First-principles data

Q: What does B3LYP-D4/C-PCM give for the second transition state in the aqueous cleavage of the Hf-O bond of Hf(OH)3-OHf(OH)3 (a cluster model of HfO2) by F⁻ (2 further explicit waters, etchant at 1 mol/L, a path on which the metal first binds the new group; at this point: H transfer)?
A: The Hf-O bond distance (bond to the leaving group) is 2.237 Å and the magnitude of the imaginary frequency ν‡ is 1208 cm⁻¹.

Q: What does B3LYP-D4/C-PCM give for the second transition state of Hf-O bond rupture in the wet etching of HfO<sub>2</sub> by aqueous HF<sub>2</sub>⁻ (cluster model Hf(OH)<sub>3</sub>-OHf(OH)<sub>3</sub>) (3 further explicit waters, etchant at 1 mol/L, a path on which the metal first binds the new group; at this point: Hf-F forms)?
A: The Hf-O bond distance (bond to the leaving group) is 2.183 Å, the magnitude of the imaginary frequency ν‡ is 106 cm⁻¹, the incipient Hf–F bond length is 2.841 Å and the ∠(incoming group···central atom–leaving group) is 59 deg.